DFT results

| crystal | space group | theory | formation energy from the elements [eV per atom] |
|---|---|---|---|
| beta-Cu₂HgI₄ | I4̄2m, No. 121 | HSE06+D3 | -0.3 |
| trigonal BaSnI | P3̄m1, No. 164 | r²SCAN+rVV10 | -1.3 |